Simulation summary

crystal; system; functional; remark; result
free-standing α-Al₂O₃(011̄2) thin film (corundum, R3̄c, 14 cation layers); indexed on a 4.8 × 4.8 × 13.0 Å cell, bare; r2SCAN+rVV10; not checked against measurements; mean cation Bader charge in cation layer 7 (counted from the surface, mean of both faces) 2.52 e
Si; Tc_Si, charge 0, spin 1/2, about D2d symmetry, nucleus: Si with 4 Si at 2.36 Å, 7.69 Å from the atom with the most spin, mean of 4 alike; DD-PBE0 on HSE06 geometries; -; net spin on the atom (in its Voronoi cell) 0.003 electrons
amorphous InGaZnO4 (cooled at 270 K/ps); "Zn atom (bonded to 4 O; 3.12 Å from the defect) at an O vacancy (charge +2; the missing O was bonded to 1 In, 1 Ga and 1 Zn; nearest metals Ga at 1.7 Å, Zn at 2.4 Å, In at 2.9 Å, Zn at 3.1 Å and In at 3.6 Å)"; HSE06 on r2SCAN geometries; "such values missed their lab check; a learned potential made the glass; the structure isn't a minimum in HSE06"; quadrupole coupling C_Q of ⁶⁷Zn 20.9 MHz
pristine NiAl (110) facet; "surface Al atom (bonded to 6 Ni and 3 Al, and to Cl and Mo of the adsorbate; 0.1 Å above the adsorbate-free surface's top heavy atom) beside reacted MoOCl4 (split into Cl3MoO (on Al and Ni) and Cl (on Al and Ni)), coverage 1.08 per nm²"; RPBE ΔSCF on r2SCAN+rVV10 geometries; "its lab check passed, but had no case like this; other products may be lower"; core-level Al 2p3/2 binding-energy shift (relative to the substrate's own line) 0.48 eV
gas-phase dissociative electron attachment e⁻ + SiI(OMe)3 → SiI(OMe)2 + OCH3⁻; -; B2GP-PLYP-D3(BJ)//ωB97X-D3(BJ); not checked against measurements; thermochemical threshold energy at 0 K 3.59 eV
gas-phase ligand exchange Ti(N(CH3)2)4 + AlH(CH3)2 → TiH(N(CH3)2)3 + Al(N(CH3)2)(CH3)2; -; collision-limit rate theory on ωB97M-V//ωB97X-D3(BJ); "not checked against measurements; no saddle was found, and the real rate may be far lower"; "log10 of an upper bound on the reaction probability per collision (100 °C, high-pressure limit) -0.2; log10 of an upper bound on the reaction probability per collision (200 °C, high-pressure limit) -0.2; log10 of an upper bound on the reaction probability per collision (300 °C, high-pressure limit) -0.2; log10 of an upper bound on the reaction probability per collision (400 °C, high-pressure limit) -0.2"
H₂_ad on the ruthenium (101̄5) facet already bearing Cp ligands at a surface density of 2.4 nm⁻²; 1.69 nm² cell; RPBE//rev-vdW-DF2; "the same calculation in rev-vdW-DF2 missed its lab check on clean surfaces; it may split as it lands; the search may have missed a lower arrangement of the layer; the clean surface's cell may differ in width"; change in adsorption energy from the clean surface (positive if weaker) 0.19 eV
interstitial-type O defect in an electrode/dielectric/electrode stack of TiN(001) and amorphous ZrO₂ with 5.2 more O per square nanometre; 9.1 Å from the electrode's outer plane at interface 2, in the amorphous ZrO2, 8.6×10¹³ per cm²; LAK; "one site in one model; the defect moves or rebonds away from this site; includes a wider rearrangement of the stack; a lone defect's would differ; only one void was searched; not checked against measurements"; formation energy at the electrode's Fermi level (against O2 molecules) -2.36 eV
aqueous CH5N; "singlet; ligand, in any protonation state: methylamine"; ωB97M-V/SMD//B3LYP-D4 with 12 explicit outer waters; -; mean total intrinsic atomic orbital charge on the outer waters -0.13 e
aqueous cleavage of the Si-O bond of Si(OH)2-O in the ring Si(OH)2O(Si(OH)2O)2 (a cluster model of strained SiO2) by acid hydrolysis with H3O⁺; 3 further explicit waters, etchant at 1 mol/L, associative path; ωB97M-V/SMD//B3LYP-D4; "this method missed its lab check; the change with temperature is unreliable; probably too high, as the hydronium must stay beside the bond"; "Gibbs energy barrier at 80 °C (largest rise from the reactants or any minimum reached first) 100.5 kJ/mol; log10 of the Eyring rate per bond in s⁻¹ (80 °C, 1 mol/L of etchant) -2.0; Gibbs energy barrier at 160 °C (largest rise from the reactants or any minimum reached first) 118.0 kJ/mol; log10 of the Eyring rate per bond in s⁻¹ (160 °C, 1 mol/L of etchant) -1.3"
neutral complex [Fe(OH)₃(H₂O)₃] in water; distorted octahedral, sextet; B3LYP-D4/C-PCM with no outer waters; -; "O-H bond length of the most positive H 0.971 Å; zero-point energy 287.7 kJ/mol; coordination number of Fe 6"
bare Ir(111); "reaction Et* + H* → C2H6 (ligand's removal by adsorbed hydrogen; following C2H6 → Et* + H*), 1.02 nm² cell"; rev-vdW-DF2//r2SCAN+rVV10; not checked against measurements; "reaction energy (to the separated products) 0.27 eV; reaction energy (to the adsorbed products, before desorption) 0.02 eV; desorption energy of the gaseous product 0.25 eV"
pair of neutral Ti and Ba atoms in vacuum; lowest electronic state found, classical scattering by the repulsive part of the potential, Ba striking Ti at rest, by laboratory energy; scalar-relativistic r2SCAN; not checked against measurements; "nuclear stopping cross section (at 387 eV) 699 eV Å²; nuclear stopping cross section (at 1161 eV) 1280 eV Å²; nuclear stopping cross section (at 3869 eV) 2200 eV Å²; nuclear stopping cross section (at 11607 eV) 3400 eV Å²"
wurtzite polymorph of AlN; (0001) film at +2% biaxial strain, uniform polarization reversal through the layered hexagonal structure; r2SCAN meta-GGA; not checked against measurements; switching barrier 290.3 meV per formula unit
initially bare TiN(100), then modified (N replaced by 2 O: 1.4 per nm²); recoil ejection of O from the surface, kick along the outward normal to the O atom, which has 1 O-Ti bond to the surface and is outermost, 0.71 nm² cell at 0 K, one trajectory after a recoil of 8.362 eV; r2SCAN molecular dynamics; -; "greatest force pulling the O back 6.39 eV/Å; rise of the O at the greatest force 0.44 Å; angle of its flight from the normal (as the O comes clear) 4 degrees; kinetic energy of its lateral motion (as the O comes clear) 0.00 eV; kinetic energy of the slab (as the O comes clear) 0.29 eV; largest displacement in the slab (as the O comes clear) 0.30 Å"
Mo(CO)₃ + C₂H₄ dissociation channel of the isolated Mo(C₂H₄)(CO)₃ molecule; -; PBE0-D3(BJ)//ωB97X-D3(BJ); not checked against measurements; bond dissociation energy at 0 K 1.34 eV